First-principles data

Q: What does r2SCAN give for In-doped 4H-SiC (P6₃mc, 1.0×10²¹ cm⁻³, 2.08% of C sites substituted) (periodic array of neutral dopants, site beside 4 Si (hexagonal), at the undoped r2SCAN lattice, a competing form, moved to the site beside 4 Si (quasi-cubic), site symmetry 3m) (remark: not checked against measurements)?
A: The energy above the ground-state defect configuration with 3m site symmetry is 0.11 eV, the mean nearest-neighbour distance of indium is 2.283 Å, the minimum nearest-neighbour distance of In is 2.276 Å, the d<sub>max</sub>(In–NN) is 2.285 Å, the displacement of the In atom from its ideal lattice site is 0.03 Å and the total magnetic moment per dopant is 1 μ_B.

Q: What does harmonic transition-state theory on RPBE//rev-vdW-DF2 give for C<sub>2</sub>H<sub>6</sub>* → C<sub>2</sub>H<sub>5</sub>* + H* on Rh(211)?
A: The lg(k<sub>rev</sub>/s⁻¹) at 300 °C, site-normalised, unit coverages is 6.2 and the log10 of the reaction probability per incident gas molecule at 300 °C is -9.1.

Q: What does r²SCAN+rVV10 give for the (10-10)-plane 180° domain wall of wz-InN (zigzag-type domain wall, IDB* configuration, strained biaxially by +4% transverse to the polar axis) (remark: this method missed its lab check; one structure has almost no gap)?
A: The expansion across the domain wall is 6 pm.

Q: What does harmonic transition-state theory on optB88-vdW//rev-vdW-DF2 give for the splitting of surface-bound Si<sub>2</sub>H<sub>6</sub> into 2 surface-bound SiH<sub>3</sub> fragments on silicon-terminated Mo<sub>5</sub>Si<sub>3</sub>(110) (remark: the same calculation in rev-vdW-DF2 missed its lab check on barriers; it probably has a faster way to split; a reactant or product has no intact minimum)?
A: The lg(k<sub>rev</sub>/s⁻¹) at 300 °C, site-normalised, unit coverages is -3.9.

Task: estimate the transition-state theory on rev-vdW-DF2//r²SCAN+rVV10 result for tricarbonyl(trimethylenemethane)ruthenium adsorbed on a full inhibitor layer of ethanol (bound by EtOH → C2H5O* + ½ H2; 6.7 per nm²), less one molecule per cell, on clean (100)-oriented TiN surface (1.78 nm² supercell, gas pressure 10 Pa) (remark: not checked against measurements; with estimated vibrations).
Answer: log10 of the fractional coverage of physisorbed or chemisorbed intact molecules in equilibrium with the gas at 250 °C, not counting reactions -9.7

Q: What does rev-vdW-DF2//r²SCAN+rVV10 give for the etch reaction YF3(s) + NH3(g) → YF3(NH3)(g) of bulk YF3 [Pnma] (remark: only r2SCAN+rVV10 has a lab check's verdict)?
A: The energy of the overall reaction per atom removed is 2.81 eV.

Q: What does r²SCAN on HSE06 geometries give for B on Si's site next to interstitial O in 4H-SiC [P63mc] (4H polytype, charge 0, spin 1/2, on the hexagonal site of Si, about C1 symmetry, nucleus: C with 3 Si at 1.82 to 1.86 Å, with the most spin) (remark: in a test radical the isotropic part was over 25% off the all-electron value)?
A: The isotropic HFCC for ¹³C is 141 MHz and the dipolar ¹³C hyperfine coupling constant T (A∥ = a<sub>iso</sub> + 2T) is 64.7 MHz.

Q: What does transition-state theory on r²SCAN+rVV10 give for dicarbonyl(methylcyclopentadienyl)(nitrosyl)molybdenum adsorbed on a-Al<sub>2</sub>O<sub>3</sub> (7.2 OH/nm²) (1.11 nm² supercell, gas pressure 10 Pa) (remark: not checked against measurements; one patch of a glass that a learned potential made; the slab has a lower form)?
A: The log10 of the fractional coverage of physisorbed or chemisorbed intact molecules in equilibrium with the gas at 250 °C, not counting reactions is -4.8.

Task: estimate the PBEsol result for (Ga, V) co-doped rutile TiO<sub>2</sub> with 1 Ga and 1 V on Ti sites in 8 formula units (lowest-energy ordering found, stress-free lattice, symmetry P1, ideal rutile axes chosen so that a ≤ b, single domain, mechanically clamped response at 0 K) (remark: the same calculation in r2SCAN+rVV10 missed its lab check; the cell is polar, so this may be a frozen ferroelectric's response; undoped rutile TiO2 comes out much too soft).
Answer: avg. static dielectric constant κ 65.4, ε<sub>s</sub> along a 57.8, ε<sub>b</sub>(0) 64.0 and static relative permittivity along the c axis 74.6

Q: What does LC-ωPBE-D3(BJ)/SMD//B3LYP-D4 give for the aqueous reaction H3PO4 + In(OH)2(OIn(OH)2(H2O))(H2O) → P(O)(OH)2(OIn(OH)2(H2O)) + In(OH)3(H2O) (1 mol dm⁻³ in pure water, undissociated forms, no explicit solvent) (remark: checked against only a few measurements)?
A: The free-energy change ΔG from reactants to products at 25 °C is -13.2 kJ mol⁻¹.

Task: estimate the transition-state theory on rev-vdW-DF2//r²SCAN+rVV10 result for the reaction O-H* + MoO2Cl2 → O-MoO2Cl* + HCl at a full inhibitor layer of aniline (bound by aniline + OH* → C6H6N* + H2O; 2.3 per nm²) on hydroxylated monoclinic ZrO<sub>2</sub>(-111) facet bearing 4.5 bridging OH groups per square nanometer (1.33 nm² supercell, gas pressure 10 Pa) (remark: not checked against measurements; from a constrained structure, not a true saddle; the products lie above the transition state; the separated products may be too high; with estimated vibrations).
Answer: log10 of the net rate per site in s⁻¹ at 250 °C, ignoring competing reactions -1.6, log10 of the net rate per site in s⁻¹ at 400 °C, ignoring competing reactions 0.3 and log10 of the net rate per site in s⁻¹ at 550 °C, ignoring competing reactions 0.0

Task: estimate the LAK with a full core hole on r²SCAN geometries result for an O atom (neighbours Ga at 1.80 Å (which has 4 O), Zn at 1.87 Å (4 O), Zn at 1.97 Å (4 O)) in a-InGaZnO<sub>4</sub> (low density, 5.53 g/cc) (pristine, quenched model 1, 1 eV broadening, energies calibrated against the measured ZnO peak) (remark: not checked against measurements; a learned potential made the glass).
Answer: peak absorption cross section at the oxygen K edge (1st peak out of 2) 1.17 Mb and O K-edge absorption cross section at the 2nd of 2 peaks 0.47 Mb